{"compound": "Pb2SeTe", "space_group": "Pm", "system": "+3% biaxial strain in the (010) plane", "method": "r²SCAN", "volume per atom [A^3/atom]": 33.6}